With r²SCAN+rVV10, we obtain for BaSb2O4 (space group Pccn) a calculated electronic band gap of 1.88 eV.
When UAsSe (P4/nmm) is measured, the band gap is 0 eV (PbFCl type, metallic, no gap). With DFT (PBE), we obtain for UAsSe (space group P4/nmm) a calculated electronic band gap of 0.00 eV.